DFT results

body-centered cubic vanadium ([001] axis strained uniaxially by +1.5%) was studied in MEAM (force field), where its E_strain equals 1.431 meV/atom and its axial stress under uniaxial loading (tensile positive) equals 2.177 GPa.
Within DFT (PBE), Mg3ZnO4 (I4/mmm, tetragonal) (+1.2% (001) biaxial strain) is found to have an E_strain of 2.039 meV/atom and a mean in-plane stress σ∥ (positive = tensile) of 3.050 GPa.
strontium nitride hydride (R-3m, rhombohedral) ([11-20] axis strained uniaxially by +1.2%) was studied in vdW-DF-cx, where its E_strain equals 0.865 meV/atom and its axial stress under uniaxial loading (tensile positive) equals 1.177 GPa.
c-boron phosphide (uniaxial strain ∥ [110]: -1.5%, transverse dimensions constant) was studied in DFT (PBEsol), where its E_strain equals 3.434 meV/atom and its axial stress under uniaxial loading (tensile positive) equals -6.289 GPa.
magnesium germanium nitride (R3m, rhombohedral) ((0001)-plane biaxial strain: +1.5%, cell clamped out of plane) was studied in optB88-vdW, where its E_strain equals 5.423 meV/atom and its mean in-plane stress σ∥ (positive = tensile) equals 4.285 GPa.
K2NiF4-type strontium orthotitanate ([001] axis strained uniaxially by -1.5%) was studied in PET-MAD-S 1.6 (machine-learned potential), where its E_strain equals 2.074 meV/atom and its axial stress under uniaxial loading (tensile positive) equals -3.237 GPa.
Na2HgO2 (I4/mmm) (-3% biaxial strain in the (001) plane) was studied in DFT (r2SCAN), where its E_strain equals 10.38 meV/atom and its mean in-plane stress σ∥ (positive = tensile) equals -3.657 GPa.
zinc-blende ZnS (F-43m, cubic) ((001)-plane biaxial strain: +2.4%, cell clamped out of plane) was studied in Stillinger-Weber (force field), where its E_strain equals 10.68 meV/atom and its mean in-plane stress σ∥ (positive = tensile) equals 3.470 GPa.
Within GFN1-xTB (tight binding), zinc-blende indium(III) phosphide (F-43m, cubic) (+1.5% (111) biaxial strain) is found to have an E_strain of 4.460 meV/atom and a mean in-plane stress σ∥ (positive = tensile) of 1.770 GPa.
Within SevenNet-l3i5+D3(BJ) (machine-learned potential), 2H-tin(IV) sulfide (-2% (0001) biaxial strain) is found to have an E_strain of 8.818 meV/atom and a mean in-plane stress σ∥ (positive = tensile) of -3.256 GPa.
Within PET-MAD-S 1.6+D3(BJ) (machine-learned potential), AlBNP (R3m, rhombohedral) (under +4.5% shear between [1-100] and [0001]) is found to have an E_strain of 5.926 meV/atom and a σ_shear of 3.679 GPa.
aurous sulfide (Pn-3m, cubic) (-1% (001) biaxial strain) was studied in PBEsol+D3, where its E_strain equals 0.122 meV/atom and its mean in-plane stress σ∥ (positive = tensile) equals -0.076 GPa.